The reaction O-[C3H9Si]* + HfCp(OMe)3 → O-Hf(C5H5)(OMe)2* + [C3H9Si]OMe (HfCp(OMe)3 = (cyclopentadienyl)trimethoxohafnium) at a full inhibitor layer of (dimethylamino)trimethylsilane (bound by SiMe3(NMe2) + H* → SiC3H9* + C2H7N; 2.8 per nm²), less one molecule per cell, on amorphous SiO2 with 4.1 OH per nm² (1.45 nm² cell, gas at 10 Pa) was studied in transition-state theory on rev-vdW-DF2//r2SCAN+rVV10 (remark: not checked against measurements; an unconfirmed saddle; one patch of a glass that a learned potential made; the slab has a lower form; with estimated vibrations), where its log10 of the rate constant from the adsorbed state in s⁻¹ at 250 °C equals -8.6.